Computed values

compound, symmetry, method, calculated band gap [eV]
AgVF6, P4_2/mcm, HSE06, 2.5
Li3RaAs2, C2/m, HSE06, 0.8
Ba2SiP3, Cmce, HSE06, 0.0
Na2ReO3, P63/mcm, r²SCAN, 2.3